{"compound": "silanol-terminated SiO2(101) in the α-cristobalite structure, αOH = 4.9 OH/nm² (single silanols only)", "system": "reaction O-InMe2* + O3 → O-InMe(CH2-OOOH)* (oxidant's insertion; following O-H* + InMe3 → O-InMe2* + CH4; the grafted In is bonded to one O and one OH of the surface), lateral cell area of 1.63 nm²", "method": "transition-state theory on ωB97M-V//r2SCAN+rVV10", "remark": "not checked against measurements; an electron probably moves on adsorption; one determinant describes ozone poorly; the surface has already gained unpaired spins", "log10[k(100 °C)/s⁻¹], starting from the adsorbed state": -0.5, "log10[k(200 °C)/s⁻¹], starting from the adsorbed state": 2.4, "log10[k(300 °C)/s⁻¹], starting from the adsorbed state": 4.2, "log10[k(400 °C)/s⁻¹], starting from the adsorbed state": 5.5}
{"compound": "low-density amorphous InGaZnO4 (5.53 g/cm³)", "system": "O atom (bonded to 2 In and 2 Ga; 2.81 Å from the defect) at an O vacancy holding two H (charge 0; as two H on metals; the missing O was bonded to 3 In and 1 Ga; nearest metals Ga at 1.9 Å, In at 2.3 Å, In at 2.4 Å, In at 2.8 Å and In at 3.6 Å)", "method": "DFT-r2SCAN", "remark": "such values missed their lab check; a learned potential made the glass; includes a lasting rearrangement of the glass", "¹⁷O quadrupole coupling constant (C_Q) [MHz]": 3.50, "quadrupolar asymmetry parameter ηQ": 0.79}
{"compound": "C impurity at the hcp Ru (11-23)[1-100] symmetric tilt GB", "system": "interstitial occupancy, solute areal density of 3.63×10¹⁴ cm⁻²", "method": "LAK + Landauer transport", "remark": "the same calculation in r2SCAN missed its lab check on pure metals' clean boundaries; may not be converged", "ΔγGB (specific resistance change from the clean GB) [fΩ m²]": -0.040, "area-specific resistance [fΩ m²]": 0.617, "⟨R⟩, average electron reflection probability [%]": 51.9, "Landauer G/A [×10¹⁵ S/m²]": 0.8409}
{"compound": "bare Si(100), with buckled dimers (p(2×2))", "system": "C atom (in C4H10N; bonded to 3 H and C; one of 2 alike) of reacted SiH3(NEt2) (split into SiH3 (on Si) and C4H10N (on Si)), coverage 0.85 per nm²", "method": "r2SCAN ΔSCF on r2SCAN+rVV10 geometries", "remark": "its lab check passed, but had no case like this; other products may be lower", "C 1s core ionization energy (relative to the vacuum level of the surface with no adsorbate, calibrated using one experimental peak) [eV]": 289.62}
{"compound": "SiMe3(NMe2) adsorbed on aminated monoclinic HfO2(001), with 3.8 bridging NH2 and 3.8 bridging OH per nm²", "system": "molecular adsorption, coverage 0.95 nm⁻²", "method": "r2SCAN+rVV10", "remark": "the surface is metastable, as it has a lower form", "smallest H-acceptor separation among surface-donated N-H···N hydrogen bonds [Å]": 2.10, "largest adsorption-induced change in Si-N bond length [Å]": 0.010}